Relaxed structures from a DFT study of these cases:
- bis(ethylcyclopentadienyl)ruthenium adsorbed on a full inhibitor layer of 3-hexyne (bound by hexyne + H* → C6H11*; 2.8 per nm²) on Cu2O(100) with 5.6 bridging OH per nm² (a model of copper's native oxide)
- the reaction Ru(EtCp)2 → C14H17Ru* + H* (by C-H scission, and then H2O leaves to the gas; Ru(EtCp)2 = bis(ethylcyclopentadienyl)ruthenium) at a full inhibitor layer of 3-hexyne (bound by hexyne + H* → C6H11*; 2.8 per nm²) on Cu2O(100) with 5.6 bridging OH per nm² (a model of copper's native oxide)
- the reaction O-[C6H11]* + Ru(EtCp)2 → O-Ru(EtCp)* + [C6H11]EtCp (Ru(EtCp)2 = bis(ethylcyclopentadienyl)ruthenium) at a full inhibitor layer of 3-hexyne (bound by hexyne + H* → C6H11*; 2.8 per nm²) on Cu2O(100) with 5.6 bridging OH per nm² (a model of copper's native oxide)
- bis(ethylcyclopentadienyl)ruthenium adsorbed on a full inhibitor layer of 3-hexyne (bound by hexyne + H* → C6H11*; 2.8 per nm²), less one molecule per cell, on Cu2O(100) with 5.6 bridging OH per nm² (a model of copper's native oxide)
- the reaction Ru(EtCp)2 → C14H17Ru* + H* (by C-H scission, and then H2O leaves to the gas; Ru(EtCp)2 = bis(ethylcyclopentadienyl)ruthenium) at a full inhibitor layer of 3-hexyne (bound by hexyne + H* → C6H11*; 2.8 per nm²), less one molecule per cell, on Cu2O(100) with 5.6 bridging OH per nm² (a model of copper's native oxide)
- the reaction O-[C6H11]* + Ru(EtCp)2 → O-Ru(EtCp)* + [C6H11]EtCp (Ru(EtCp)2 = bis(ethylcyclopentadienyl)ruthenium) at a full inhibitor layer of 3-hexyne (bound by hexyne + H* → C6H11*; 2.8 per nm²), less one molecule per cell, on Cu2O(100) with 5.6 bridging OH per nm² (a model of copper's native oxide)

They can include metastable forms and reference structures, such as a clean host or a free molecule. Learned potentials proposed many of the starting structures, and made any amorphous part.

A slab (C38Cu64H74O40Ru), relaxed in r2SCAN+rVV10 with the first 56 atoms held:
217
Lattice="11.9648 0 0 0 11.9648 0 0 0 32.5" pbc="T T F"
H 2.984 0.804 6.008
H 8.967 0.816 6.012
H 5.975 3.802 6.002
H 11.955 3.81 6.005
H 2.991 6.791 6.003
H 8.97 6.787 6
H 5.982 9.79 6.003
H 11.963 9.783 6.015
O 5.976 2.989 6.521
O 11.957 2.994 6.521
O 2.989 5.976 6.522
O 8.971 5.975 6.521
O 5.98 8.975 6.521
O 11.962 8.967 6.53
O 2.984 11.954 6.526
O 8.966 11.963 6.525
Cu 1.565 0.014 7.71
Cu 4.402 0.014 7.711
Cu 7.549 0.019 7.711
Cu 10.384 0.017 7.71
Cu 1.411 3.013 7.706
Cu 4.558 3.011 7.706
Cu 7.394 3.013 7.707
Cu 10.54 3.014 7.707
Cu 1.57 6.001 7.707
Cu 4.406 5.999 7.708
Cu 7.552 5.999 7.706
Cu 10.388 6.001 7.708
Cu 1.416 8.988 7.714
Cu 4.563 8.997 7.707
Cu 7.397 8.995 7.708
Cu 10.542 8.988 7.713
O 5.975 0.001 8.656
O 2.984 2.989 8.651
O 8.967 2.991 8.653
O 5.98 5.982 8.652
O 11.962 5.983 8.652
O 2.992 8.972 8.655
O 8.968 8.971 8.656
O 11.957 11.963 8.655
Cu 2.983 1.487 9.713
Cu 5.978 1.505 9.71
Cu 8.969 1.488 9.714
Cu 11.959 1.503 9.708
Cu 2.985 4.491 9.708
Cu 5.98 4.481 9.716
Cu 8.97 4.493 9.71
Cu 11.96 4.482 9.714
Cu 2.989 7.469 9.715
Cu 5.978 7.486 9.708
Cu 8.969 7.469 9.718
Cu 11.961 7.485 9.71
Cu 2.986 10.476 9.71
Cu 5.977 10.463 9.717
Cu 8.969 10.476 9.71
Cu 11.958 10.46 9.715
O 2.965 0 10.809
O 0.066 2.99 10.775
O 5.944 2.99 10.779
O 2.954 5.982 10.783
O 9.012 5.979 10.792
O 0.035 8.967 10.804
O 5.951 8.969 10.8
O 8.946 11.957 10.781
Cu 10.518 2.938 11.806
Cu 7.471 2.966 11.794
Cu 7.502 5.936 11.844
Cu 4.45 5.973 11.831
Cu 7.477 8.911 11.841
Cu 7.439 11.949 11.831
Cu 10.443 11.901 11.836
Cu 4.464 0.011 11.867
Cu 4.494 2.948 11.899
Cu 1.539 3.012 11.872
Cu 1.506 5.942 11.901
Cu 10.497 5.943 11.882
Cu 10.522 8.885 11.911
Cu 4.467 9.042 11.904
Cu 1.487 9.056 11.945
Cu 1.466 11.963 11.871
O 8.992 2.922 12.814
O 5.961 0.033 12.924
O 5.961 5.917 12.853
O 8.976 8.809 12.918
O 11.922 11.883 12.912
O 3.015 2.996 12.973
O 0.022 5.899 12.963
O 2.987 9.172 13.011
Cu 9.059 4.533 13.704
Cu 8.942 1.365 13.793
Cu 6.232 1.604 13.85
Cu 6.056 4.345 13.805
Cu 0.087 7.533 13.826
Cu 6.063 7.508 13.768
Cu 6.102 10.37 13.795
Cu 8.931 10.407 13.825
Cu 11.69 1.495 13.851
Cu 11.795 4.302 13.871
Cu 3.147 4.591 13.871
Cu 3.052 7.557 13.88
Cu 11.877 10.33 13.889
Cu 2.381 1.627 14.01
Cu 8.828 7.292 13.951
Cu 3.542 10.446 14.271
O 6.277 8.918 14.946
O 8.944 11.886 14.941
O 3.178 6.071 14.992
H 4.324 0.652 15.108
O 11.52 2.902 15.059
O 6.226 2.994 15.066
O 8.958 5.816 15.066
O 0.143 8.92 15.072
O 1.797 0.514 15.366
H 7.086 3.159 15.494
H 8.169 11.876 15.516
H 0.776 6.219 15.65
H 5.552 8.881 15.586
H 0.271 2.823 15.703
C 4.031 11.73 15.692
H 6.555 6.469 15.834
C 2.647 11.733 15.997
H 2.132 3.818 16.063
H 11.016 6.026 16.061
H 10.456 10.586 16.101
H 4.647 4.279 16.222
C 8.3 5.318 16.156
H 6.047 11.288 16.236
H 9.587 3.679 16.269
C 3.605 6.12 16.285
C 11.499 8.797 16.298
H 3.41 8.188 16.387
C 0.038 6.279 16.456
C 8.715 4.163 16.712
C 7.189 6.159 16.677
H 1.413 10.162 16.687
C 5.071 11.356 16.731
H 8.402 7.949 16.751
C 10.659 9.737 16.752
C 3.91 4.773 16.869
C 3.719 7.294 16.935
H 7.859 1.558 17.037
C 2.687 3.863 17.009
C 0.049 7.653 17.115
H 4.889 10.357 17.143
C 2.06 10.927 17.122
H 0.313 5.519 17.187
H 2.996 2.844 17.254
H 6.561 5.57 17.346
H 8.008 10.084 17.329
C 7.719 7.392 17.396
H 1.086 7.889 17.382
H 0.357 0.238 17.522
H 5.345 1.412 17.456
H 6.905 8.06 17.681
H 2.85 10.415 17.674
H 9.426 1.783 17.809
H 2.006 4.222 17.782
H 4.377 4.896 17.849
H 8.847 11.563 17.795
C 5.145 0.416 17.862
C 8.36 2.009 17.899
C 8.127 3.512 17.93
H 7.052 3.713 18.004
H 11.457 7.615 18.052
C 10.015 9.78 18.105
C 8.682 10.523 18.069
C 1.222 11.802 18.055
H 8.259 7.104 18.302
H 4.2 0.46 18.41
H 1.803 0.676 18.445
C 4.138 7.464 18.367
H 4.629 8.437 18.483
H 9.867 8.772 18.5
H 5.939 0.169 18.57
H 4.899 6.723 18.629
H 11.34 3.138 18.676
H 7.982 1.515 18.795
H 8.577 3.916 18.848
H 10.15 5.548 18.759
H 10.669 10.292 18.824
H 0.861 11.215 18.9
H 8.183 10.503 19.041
H 2.265 8.175 19.229
H 2.453 6.426 19.271
C 11.57 3.933 19.373
C 10.932 5.211 19.422
C 2.99 7.372 19.377
H 2.36 2.786 19.871
H 10.797 0.941 20.214
C 0.619 3.888 20.387
H 3.363 7.441 20.403
H 1.04 1.812 20.479
C 11.542 5.965 20.468
C 1.569 2.757 20.633
H 9.324 0.167 20.794
H 8.382 2.382 20.82
H 11.285 6.973 20.758
C 10.378 0.34 21.024
H 10.874 11.333 21.027
C 0.591 5.152 21.062
Ru 10.627 4.177 21.318
C 8.876 2.915 21.617
H 7.809 4.883 21.627
H 1.228 5.443 21.884
C 2.207 2.778 22.016
C 8.571 4.243 22.044
H 2.839 1.902 22.167
H 2.833 3.662 22.15
C 10.546 1.039 22.367
C 9.952 2.411 22.419
H 11.608 1.104 22.624
H 1.439 2.791 22.793
C 9.456 4.574 23.114
H 10.083 0.426 23.151
C 10.304 3.448 23.343
H 9.48 5.508 23.654
H 11.079 3.38 24.092

A slab (C38Cu64H74O40Ru), relaxed in r2SCAN+rVV10 with the first 56 atoms held:
217
Lattice="11.9648 0 0 0 11.9648 0 0 0 32.5" pbc="T T F"
H 2.984 0.804 6.008
H 8.967 0.816 6.012
H 5.975 3.802 6.002
H 11.955 3.81 6.005
H 2.991 6.791 6.003
H 8.97 6.787 6
H 5.982 9.79 6.003
H 11.963 9.783 6.015
O 5.976 2.989 6.521
O 11.957 2.994 6.521
O 2.989 5.976 6.522
O 8.971 5.975 6.521
O 5.98 8.975 6.521
O 11.962 8.967 6.53
O 2.984 11.954 6.526
O 8.966 11.963 6.525
Cu 1.565 0.014 7.71
Cu 4.402 0.014 7.711
Cu 7.549 0.019 7.711
Cu 10.384 0.017 7.71
Cu 1.411 3.013 7.706
Cu 4.558 3.011 7.706
Cu 7.394 3.013 7.707
Cu 10.54 3.014 7.707
Cu 1.57 6.001 7.707
Cu 4.406 5.999 7.708
Cu 7.552 5.999 7.706
Cu 10.388 6.001 7.708
Cu 1.416 8.988 7.714
Cu 4.563 8.997 7.707
Cu 7.397 8.995 7.708
Cu 10.542 8.988 7.713
O 5.975 0.001 8.656
O 2.984 2.989 8.651
O 8.967 2.991 8.653
O 5.98 5.982 8.652
O 11.962 5.983 8.652
O 2.992 8.972 8.655
O 8.968 8.971 8.656
O 11.957 11.963 8.655
Cu 2.983 1.487 9.713
Cu 5.978 1.505 9.71
Cu 8.969 1.488 9.714
Cu 11.959 1.503 9.708
Cu 2.985 4.491 9.708
Cu 5.98 4.481 9.716
Cu 8.97 4.493 9.71
Cu 11.96 4.482 9.714
Cu 2.989 7.469 9.715
Cu 5.978 7.486 9.708
Cu 8.969 7.469 9.718
Cu 11.961 7.485 9.71
Cu 2.986 10.476 9.71
Cu 5.977 10.463 9.717
Cu 8.969 10.476 9.71
Cu 11.958 10.46 9.715
O 2.967 0.001 10.809
O 0.071 2.991 10.774
O 5.92 2.99 10.775
O 2.931 5.982 10.781
O 9.03 5.978 10.793
O 0.011 8.967 10.808
O 5.981 8.967 10.805
O 8.951 11.958 10.778
Cu 7.459 2.984 11.77
Cu 10.514 2.957 11.788
Cu 4.434 6.013 11.819
Cu 7.516 5.959 11.84
Cu 7.443 11.91 11.823
Cu 10.446 11.896 11.835
Cu 4.467 2.941 11.89
Cu 1.538 3.012 11.876
Cu 1.49 5.978 11.911
Cu 10.504 5.973 11.9
Cu 7.496 8.894 11.87
Cu 10.516 8.878 11.943
Cu 1.469 9.084 11.939
Cu 4.483 9.057 11.892
Cu 4.476 11.941 11.852
Cu 1.466 11.963 11.871
O 8.981 2.961 12.782
O 5.958 5.983 12.824
O 5.967 11.911 12.918
O 11.923 11.875 12.913
O 3.005 2.997 12.987
O 0.02 5.972 12.997
O 8.983 8.768 12.97
O 2.989 9.233 12.976
Cu 8.919 1.389 13.736
Cu 6.004 4.396 13.74
Cu 9.085 4.564 13.691
Cu 11.684 1.505 13.821
Cu 6.194 1.568 13.766
Cu 3.088 4.633 13.823
Cu 6.096 7.508 13.829
Cu 2.984 7.612 13.83
Cu 6.109 10.301 13.833
Cu 8.923 10.392 13.831
Cu 11.806 4.361 13.876
Cu 0.089 7.581 13.905
Cu 11.899 10.337 13.917
Cu 2.348 1.636 14.023
Cu 8.832 7.249 14.011
Cu 3.538 10.482 14.263
O 6.128 2.992 14.937
O 3.079 6.126 14.94
O 8.905 11.914 14.889
H 4.289 0.694 15.048
O 11.521 2.926 15.013
O 6.298 8.887 15.039
O 8.983 5.77 15.133
O 0.154 8.966 15.154
O 1.782 0.537 15.407
H 6.971 3.156 15.398
H 8.119 11.913 15.45
H 5.547 8.832 15.648
H 0.246 2.837 15.683
C 4.033 11.782 15.664
H 0.758 6.343 15.82
H 9.414 3.442 15.989
H 2.1 3.947 16.009
C 2.662 11.782 16.025
H 4.649 4.351 16.096
H 10.545 10.751 16.065
H 6.074 11.387 16.134
C 8.32 5.204 16.184
H 10.988 6.118 16.157
C 3.6 6.187 16.197
H 6.621 6.475 16.152
H 3.403 8.256 16.296
C 11.476 8.916 16.368
C 8.608 3.932 16.538
C 11.95 6.394 16.593
C 5.121 11.465 16.671
C 3.93 4.841 16.767
C 3.76 7.367 16.825
H 8.614 7.883 16.771
C 10.683 9.924 16.761
H 1.436 10.249 16.807
C 2.703 3.939 16.925
C 7.36 6.108 16.879
H 3.004 2.904 17.107
H 4.975 10.483 17.134
H 7.739 2.124 17.21
C 11.907 7.773 17.241
C 2.13 10.999 17.192
H 5.333 1.563 17.282
H 0.248 5.645 17.341
H 8.002 10.316 17.321
C 8.075 7.297 17.518
C 7.969 3.116 17.622
H 6.814 5.545 17.638
H 0.949 8.007 17.608
H 8.845 11.845 17.626
H 0.503 0.375 17.685
C 5.23 0.579 17.747
H 2.07 4.272 17.749
H 4.422 4.956 17.734
H 2.943 10.473 17.695
H 7.004 3.537 17.922
H 7.361 7.96 18.009
C 8.688 10.829 18.001
H 11.26 7.747 18.12
C 10.019 10.084 18.095
C 4.291 7.56 18.215
C 1.376 11.901 18.172
H 8.795 6.949 18.265
H 4.872 8.49 18.252
H 6.093 0.415 18.397
H 4.334 0.597 18.372
H 2.01 0.748 18.539
H 5.001 6.766 18.462
H 9.838 2.543 18.575
H 9.857 9.113 18.569
H 10.674 10.644 18.775
C 8.848 2.914 18.855
H 8.209 10.904 18.98
H 1.034 11.322 19.031
H 2.523 8.446 19.128
H 0.464 2.81 19.342
H 3.81 3.082 19.286
H 10.921 5.049 19.257
H 2.614 6.693 19.283
C 3.207 7.61 19.293
H 8.989 3.849 19.402
H 8.4 2.185 19.536
C 0.614 3.702 19.934
C 11.781 4.888 19.888
C 4.026 3.213 20.347
H 3.643 7.725 20.289
H 11.207 0.987 20.421
H 4.381 4.236 20.491
H 4.836 2.53 20.612
C 0.375 5.827 20.807
C 1.668 3.897 20.886
H 2.432 1.922 21.034
H 0.008 6.824 20.997
H 11.085 11.293 21.031
H 9.708 0.416 21.153
C 10.797 0.363 21.218
C 2.779 2.947 21.196
C 1.513 5.218 21.421
H 9.12 2.692 21.733
Ru 11.711 4.05 21.905
H 2.158 5.674 22.157
H 3.035 3.027 22.257
C 9.86 3.018 22.447
H 0.418 0.691 22.642
C 11.298 0.825 22.579
C 10.975 2.247 22.91
H 9.179 5.091 22.948
C 9.891 4.293 23.089
H 10.869 0.181 23.358
C 11.69 3.063 23.844
C 11.024 4.321 23.956
H 0.614 2.764 24.379
H 11.321 5.144 24.587

A slab (C38Cu64H74O40Ru), relaxed in r2SCAN+rVV10 with the first 56 atoms held:
217
Lattice="11.9648 0 0 0 11.9648 0 0 0 32.5" pbc="T T F"
H 2.984 0.804 6.008
H 8.967 0.816 6.012
H 5.975 3.802 6.002
H 11.955 3.81 6.005
H 2.991 6.791 6.003
H 8.97 6.787 6
H 5.982 9.79 6.003
H 11.963 9.783 6.015
O 5.976 2.989 6.521
O 11.957 2.994 6.521
O 2.989 5.976 6.522
O 8.971 5.975 6.521
O 5.98 8.975 6.521
O 11.962 8.967 6.53
O 2.984 11.954 6.526
O 8.966 11.963 6.525
Cu 1.565 0.014 7.71
Cu 4.402 0.014 7.711
Cu 7.549 0.019 7.711
Cu 10.384 0.017 7.71
Cu 1.411 3.013 7.706
Cu 4.558 3.011 7.706
Cu 7.394 3.013 7.707
Cu 10.54 3.014 7.707
Cu 1.57 6.001 7.707
Cu 4.406 5.999 7.708
Cu 7.552 5.999 7.706
Cu 10.388 6.001 7.708
Cu 1.416 8.988 7.714
Cu 4.563 8.997 7.707
Cu 7.397 8.995 7.708
Cu 10.542 8.988 7.713
O 5.975 0.001 8.656
O 2.984 2.989 8.651
O 8.967 2.991 8.653
O 5.98 5.982 8.652
O 11.962 5.983 8.652
O 2.992 8.972 8.655
O 8.968 8.971 8.656
O 11.957 11.963 8.655
Cu 2.983 1.487 9.713
Cu 5.978 1.505 9.71
Cu 8.969 1.488 9.714
Cu 11.959 1.503 9.708
Cu 2.985 4.491 9.708
Cu 5.98 4.481 9.716
Cu 8.97 4.493 9.71
Cu 11.96 4.482 9.714
Cu 2.989 7.469 9.715
Cu 5.978 7.486 9.708
Cu 8.969 7.469 9.718
Cu 11.961 7.485 9.71
Cu 2.986 10.476 9.71
Cu 5.977 10.463 9.717
Cu 8.969 10.476 9.71
Cu 11.958 10.46 9.715
O 0.098 2.991 10.775
O 5.911 2.99 10.777
O 2.966 5.983 10.785
O 9.041 5.978 10.793
O 0.03 8.967 10.802
O 5.925 8.969 10.8
O 2.959 11.963 10.808
O 8.933 11.958 10.781
Cu 10.539 2.939 11.787
Cu 7.454 2.959 11.763
Cu 4.462 5.996 11.837
Cu 7.522 5.952 11.828
Cu 7.455 8.921 11.832
Cu 7.42 11.921 11.828
Cu 10.438 11.933 11.831
Cu 1.461 0.016 11.87
Cu 1.562 3.028 11.881
Cu 4.476 2.959 11.915
Cu 1.534 5.926 11.922
Cu 10.525 5.915 11.889
Cu 10.484 8.909 11.859
Cu 4.441 9.023 11.906
Cu 4.447 11.945 11.877
Cu 1.467 9.042 11.952
O 8.991 2.909 12.756
O 5.986 5.95 12.844
O 8.96 8.845 12.895
O 5.943 11.935 12.931
O 11.918 11.949 12.91
O 3.015 3.038 13.013
O 0.051 5.853 12.982
O 2.96 9.125 13.02
Cu 9.018 4.488 13.691
Cu 8.914 1.367 13.754
Cu 6.208 1.565 13.815
Cu 6.081 4.375 13.784
Cu 6.135 7.489 13.827
Cu 11.83 7.478 13.811
Cu 6.107 10.325 13.835
Cu 8.9 10.444 13.806
Cu 11.676 1.538 13.887
Cu 3.207 4.622 13.92
Cu 8.877 7.322 13.929
Cu 3.151 7.54 13.923
Cu 11.686 10.402 13.865
Cu 2.38 1.661 14.031
Cu 11.779 4.316 13.96
Cu 3.536 10.408 14.259
O 8.862 11.917 14.935
O 6.21 2.98 14.995
O 8.931 5.806 14.999
O 6.372 8.895 14.999
O 11.669 8.921 14.97
O 11.479 2.916 15.127
O 3.311 6.084 15.06
H 4.291 0.623 15.168
O 1.759 0.482 15.302
H 8.039 11.914 15.44
H 7.048 3.143 15.465
H 5.675 8.825 15.667
C 3.976 11.68 15.703
H 0.21 2.838 15.793
H 9.204 3.52 15.944
C 2.575 11.65 15.919
H 10.945 6.635 16.038
H 4.735 4.182 16.15
H 1.398 7.397 16.139
C 8.476 5.437 16.231
C 11.035 8.752 16.177
H 10.332 10.704 16.211
H 2.185 3.977 16.291
C 3.881 6.113 16.297
H 5.961 11.205 16.333
H 3.787 8.184 16.393
H 1.269 10.052 16.39
C 8.616 4.151 16.616
H 8.382 7.48 16.644
H 6.832 6.695 16.698
C 11.287 7.395 16.754
C 10.376 9.763 16.757
C 4.963 11.28 16.781
H 7.653 1.573 16.933
C 4.133 4.751 16.867
C 4.118 7.283 16.919
C 1.917 10.75 16.928
C 7.881 6.574 17.004
C 0.807 7.194 17.034
C 2.844 3.981 17.167
H 4.747 10.281 17.177
H 1.02 6.172 17.341
H 7.672 9.526 17.306
H 0.254 0.084 17.393
H 3.065 2.94 17.418
H 2.669 10.156 17.449
H 5.205 1.33 17.539
H 9.311 1.678 17.526
H 8.153 11.195 17.609
C 8.277 1.958 17.746
H 10.701 7.253 17.662
H 4.729 4.835 17.778
H 1.149 7.868 17.821
C 4.994 0.328 17.924
C 8.135 3.472 17.871
C 1.07 11.549 17.918
H 2.294 4.427 17.997
C 8.226 10.174 17.99
H 7.085 3.717 18.072
H 10.74 4.671 18.088
C 9.693 9.749 18.086
C 4.652 7.463 18.307
H 5.386 8.279 18.315
H 1.666 0.344 18.428
H 4.029 0.363 18.436
C 7.99 6.497 18.523
H 11.726 2.22 18.592
H 5.205 6.574 18.617
H 9.762 8.763 18.552
H 5.762 0.078 18.66
H 7.971 1.446 18.66
H 8.705 3.8 18.747
H 0.635 10.887 18.668
H 9.004 6.244 18.843
H 10.203 10.443 18.767
C 11.461 4.427 18.856
H 7.322 5.749 18.947
H 7.724 7.46 18.963
H 7.739 10.152 18.969
C 0.025 3.127 19.118
H 3.025 8.671 19.114
H 2.853 6.942 19.405
C 3.576 7.759 19.356
C 0.116 5.338 19.763
H 11.901 6.402 19.816
H 2.68 1.967 20.03
C 0.98 3.223 20.182
H 10.877 0.57 20.29
H 4.021 7.89 20.346
H 8.501 2.321 20.636
C 1.032 4.601 20.574
H 1.252 1.177 20.661
C 1.827 2.107 20.707
H 9.274 0.047 20.8
Ru 10.982 3.847 20.916
C 10.319 0.115 21.111
H 8.274 4.967 21.066
H 10.685 11.062 21.257
C 9.067 2.892 21.354
H 1.653 5.014 21.354
C 8.946 4.297 21.581
C 2.346 2.327 22.122
C 10.063 2.369 22.241
H 3.012 3.191 22.171
C 10.471 0.937 22.386
H 2.909 1.459 22.469
C 9.866 4.656 22.61
H 11.509 0.902 22.73
H 1.52 2.503 22.812
C 10.551 3.47 23.016
H 10.015 5.645 23.013
H 9.873 0.478 23.184
H 11.307 3.407 23.785

A slab (C24Cu64H56O40), relaxed in r2SCAN+rVV10 with the first 56 atoms held:
184
Lattice="11.9648 0 0 0 11.9648 0 0 0 27.5" pbc="T T F"
H 2.984 0.804 6.008
H 8.967 0.816 6.012
H 5.975 3.802 6.002
H 11.955 3.81 6.005
H 2.991 6.791 6.003
H 8.97 6.787 6
H 5.982 9.79 6.003
H 11.963 9.783 6.015
O 5.976 2.989 6.521
O 11.957 2.994 6.521
O 2.989 5.976 6.522
O 8.971 5.975 6.521
O 5.98 8.975 6.521
O 11.962 8.967 6.53
O 2.984 11.954 6.526
O 8.966 11.963 6.525
Cu 1.565 0.014 7.71
Cu 4.402 0.014 7.711
Cu 7.549 0.019 7.711
Cu 10.384 0.017 7.71
Cu 1.411 3.013 7.706
Cu 4.558 3.011 7.706
Cu 7.394 3.013 7.707
Cu 10.54 3.014 7.707
Cu 1.57 6.001 7.706
Cu 4.406 5.999 7.708
Cu 7.552 5.999 7.706
Cu 10.388 6.001 7.708
Cu 1.416 8.988 7.714
Cu 4.563 8.997 7.706
Cu 7.397 8.995 7.708
Cu 10.542 8.988 7.713
O 5.975 0.001 8.656
O 2.984 2.989 8.651
O 8.967 2.991 8.653
O 5.98 5.982 8.652
O 11.962 5.983 8.652
O 2.992 8.972 8.655
O 8.968 8.971 8.656
O 11.957 11.963 8.655
Cu 2.983 1.487 9.713
Cu 5.978 1.505 9.71
Cu 8.969 1.488 9.714
Cu 11.959 1.503 9.708
Cu 2.985 4.491 9.708
Cu 5.98 4.481 9.716
Cu 8.97 4.493 9.71
Cu 11.96 4.482 9.714
Cu 2.989 7.469 9.715
Cu 5.978 7.486 9.708
Cu 8.969 7.469 9.718
Cu 11.961 7.485 9.71
Cu 2.986 10.476 9.71
Cu 5.977 10.463 9.717
Cu 8.969 10.476 9.71
Cu 11.958 10.46 9.715
O 2.971 -0.001 10.809
O 0.101 2.991 10.772
O 5.916 2.99 10.778
O 2.964 5.983 10.785
O 9.028 5.979 10.794
O 0.023 8.966 10.803
O 5.928 8.969 10.801
O 8.931 11.958 10.781
Cu 10.541 2.934 11.778
Cu 7.458 2.956 11.766
Cu 7.508 5.95 11.827
Cu 4.454 5.989 11.845
Cu 7.454 8.926 11.84
Cu 7.423 11.932 11.835
Cu 10.438 11.908 11.828
Cu 1.568 3.026 11.874
Cu 4.484 2.966 11.918
Cu 1.527 5.94 11.918
Cu 10.51 5.931 11.89
Cu 10.488 8.909 11.875
Cu 1.465 9.048 11.947
Cu 4.444 9.026 11.906
Cu 1.472 11.959 11.867
Cu 4.458 11.958 11.882
O 8.998 2.904 12.754
O 5.977 5.939 12.852
O 8.959 8.855 12.906
O 11.925 11.894 12.899
O 5.95 11.963 12.943
O 3.018 3.041 13.009
O 0.039 5.877 12.975
O 2.96 9.137 13.013
Cu 9.006 4.477 13.696
Cu 8.926 1.366 13.758
Cu 11.675 1.502 13.841
Cu 6.227 1.586 13.839
Cu 6.097 4.373 13.805
Cu 6.113 7.486 13.823
Cu 6.095 10.34 13.828
Cu 8.907 10.446 13.828
Cu 11.781 4.323 13.927
Cu 3.158 4.631 13.912
Cu 8.86 7.333 13.934
Cu 3.072 7.545 13.911
Cu 11.875 7.48 13.854
Cu 11.73 10.359 13.883
Cu 2.363 1.671 14.024
Cu 3.518 10.433 14.247
O 8.876 11.923 14.947
O 6.242 2.994 15.033
O 8.879 5.807 14.984
O 6.324 8.9 14.987
O 11.741 8.907 15.033
H 4.264 0.65 15.127
O 11.489 2.898 15.062
O 3.203 6.091 15.061
O 1.74 0.511 15.317
H 7.084 3.154 15.495
H 8.055 11.926 15.455
H 5.614 8.837 15.641
H 0.221 2.801 15.725
C 3.962 11.713 15.681
C 2.567 11.691 15.933
H 9.327 3.576 15.993
H 10.869 6.659 16.047
H 4.7 4.222 16.132
C 8.479 5.449 16.24
C 11.044 8.768 16.21
H 10.451 10.759 16.23
H 2.151 3.983 16.291
C 3.809 6.137 16.282
H 5.958 11.229 16.267
H 1.329 7.172 16.394
H 3.695 8.206 16.358
H 1.258 10.114 16.459
H 8.274 7.493 16.596
C 8.715 4.19 16.659
H 6.769 6.631 16.674
C 4.975 11.331 16.742
C 11.176 7.399 16.797
C 10.422 9.815 16.769
C 4.093 4.781 16.853
C 4.048 7.316 16.886
C 7.823 6.572 16.984
C 1.933 10.807 16.97
H 7.725 1.632 17.059
C 2.822 3.982 17.158
C 0.641 7.108 17.237
H 7.702 9.575 17.202
H 4.759 10.348 17.172
H 5.264 1.399 17.426
H 3.068 2.943 17.386
H 0.322 0.192 17.488
H 9.425 1.707 17.514
H 2.696 10.209 17.468
H 8.143 11.25 17.534
H 10.494 7.288 17.638
H 0.724 6.101 17.652
C 8.419 2.005 17.819
H 4.694 4.875 17.76
C 5.053 0.414 17.851
C 8.308 3.522 17.945
C 8.217 10.228 17.911
H 2.278 4.406 18.004
H 0.969 7.822 17.995
C 1.127 11.616 17.987
C 9.685 9.827 18.07
H 7.279 3.779 18.214
C 4.634 7.523 18.248
H 5.387 8.322 18.203
H 4.105 0.478 18.39
H 1.753 0.376 18.513
C 7.938 6.551 18.505
H 5.839 0.177 18.571
H 5.179 6.632 18.564
H 9.747 8.854 18.563
H 0.68 10.948 18.725
H 8.179 1.506 18.759
H 8.931 3.852 18.785
H 8.963 6.349 18.82
H 10.163 10.542 18.753
H 7.643 7.52 18.91
H 7.688 10.195 18.869
H 7.301 5.797 18.965
H 3.048 8.779 19.065
C 3.607 7.878 19.325
H 2.884 7.069 19.446
H 4.095 8.051 20.287
